DFT results

1. SrCa2MoO6 [R3], no spin: r2SCAN meta-GGA calculated band gap 3.09 eV
2. trigonal lead(II) bromide (PbBr2) [P321], temperature: 300: PET-OMAD, anharmonic (SCPH) (on a structure that the potential relaxed and DFT didn't) MLIP-based SCPH lowest static phonon frequency of the superlattice at 300 K -22 cm^-1, static ω of the softest cell-doubling phonon (T = 300 K, SCPH, ML potential) -22 cm^-1, lowest static optical phonon frequency at Γ, if that mode is polar (SCPH, ML potential, 300 K) -10 cm^-1, SCPH anharmonicity score at 300 K computed with a machine-learned interatomic potential 0.67
3. orthorhombic Ba2Cu3P4 [Ibam]: r2SCAN meta-GGA E_f -0.73 eV/atom
4. orthorhombic K2ZnO2 [Ibam]: HSE06 hybrid DFT calculated band gap 3.71 eV
5. NaTiON [Pmmn]: evGW0 from PBE Eg^dir (evGW₀) 1.88 eV
6. orthorhombic PtGeSe [Pmn2_1]: r2SCAN meta-GGA E_f -0.58 eV/atom
7. Na3TaO4 [P2/c]: r2SCAN meta-GGA (remark: without LO-TO splitting) ω_max(Γ) 750 cm^-1
8. rhombohedral NaGeBr3 [R-3]: DD-r2SCANH with spin-orbit coupling calculated band gap 5.21 eV